Simulation summary

crystal & symmetry & functional & enthalpy of formation [eV per atom] \\
\hline
Y6Rh2Al5ZnGe4 & Amm2 & SevenNet-l3i5 (machine-learned potential) & -0.89 \\
BaGa$_2$In$_2$O$_7$ & R32 & SevenNet-l3i5 (machine-learned potential) & -1.68 \\
KGa$_6$ & Pm-3m & N12 & 0.08 \\
SrPdP$_6$ & C2/m & PET-OMat-S (machine-learned potential) & -0.41 \\